Calculated properties

AgSrAs (P63/mmc), (10-12) slab, AgAs-terminated, with 2 Sr beneath, from the bulk band edges
functional: HSE
EA: 2.85 eV

Rh (Fm-3m), dilute Mg solute
functional: r²SCAN
remark: it replaces Rh
ΔH_sol (elemental solute reference): -0.85 eV
enthalpy of solution at saturation: 0.35 eV
volume difference relative to the pure host: 1.5 Å³ per solute atom
maximum binding energy between the solute and a neighbouring vacancy: -0.07 eV

RuSbAs (Pmn21), (011) surface, ending in half a plane of Sb over As, from the bulk band edges
functional: HSE
E_vac − E_VBM: 5.44 eV

Zn3Se2S (Cc), (010) slab, Zn2SeS-terminated, with Zn2Se2 beneath, from the bulk band edges
functional: HSE
E_vac − E_VBM: 6.33 eV

Sr7GeN6 (Pbcn), N_i
functional: r2SCAN with HSE06 band edges
remark: further charges may be stable
zero-phonon line for hole capture in charge state 0: 1.37 eV
reorganisation energy λ for hole capture by a centre of charge 0: 0.65 eV
mean phonon energy of the q → q + 1 hole-capture transition with q = 0: 78 meV
classical barrier ΔEb for non-radiative hole capture in the 0 charge state: 0.20 eV
luminescence peak if a centre of charge 0 captures a hole radiatively: 0.72 eV
photoluminescence linewidth at room temperature for recombination of a valence-band hole with the defect in charge state 0: 0.56 eV

IrZr3S (Cmcm), (001) slab, S-terminated, with Zr beneath
functional: r²SCAN
E_vac − EF: 4.39 eV

Sr2Ir(OH)8 (P21/c), (010) surface, ending in H over O
functional: r²SCAN
E_surf: 0.44 J/m^2

orthorhombic perovskite CrCaO3, (010) slab, CaO-terminated, with O beneath, from the bulk band edges
functional: HSE
EA: 2.48 eV

IrCu2O5 (C2/c)
functional: r²SCAN
formation energy from the elements: -0.69 eV/atom

Sr6PtC2N7 (P21212), (110) slab, Sr-terminated, with N, Sr, N and N beneath
functional: r²SCAN
E_vac − EF: 2.06 eV

wurtsalt ZrZnN2, H_i
functional: HSE
(1+/1-) level relative to the valence band maximum: 2.37 eV
(1+/1-) level's depth below the conduction band minimum: 0.84 eV

SnMnZnF6 (P-31c), (10-10) slab, terminated by Zn (out of ZnMn), with a half layer of F, a half layer of F, Mn (out of ZnMn) and Sn2F4 beneath, from the bulk band edges
functional: r2SCAN+U
EA: 3.08 eV

Al2CuAgSe4 (I-42m), Al_Cu
functional: r2SCAN with HSE06 band edges
remark: further charges may be stable
(2+/0) level relative to the valence band maximum: 1.41 eV
(2+/0) level's depth below the conduction band minimum: 0.33 eV

Si-I, nearest-neighbor C_i–Te_Si pair
functional: HSE
remark: the host may rearrange around Te_Si–C_i(0)
binding energy Eb (Fermi level at the conduction band minimum, positive if bound): 1.52 eV
binding energy Eb (neutral pair from neutral constituents, positive if bound): 1.65 eV

(Sb0.875Rh0.125)2Te3 (R-3m), chemically disordered alloy
functional: r2SCAN+rVV10
formation energy from the elements: -0.15 eV/atom

Cr3Si-type NiV3, dilute Au dopant
functional: r²SCAN
remark: it replaces Ni; with a chemical potential of -0.68 eV for the replaced atom
ΔH_sol (elemental solute reference): -0.16 eV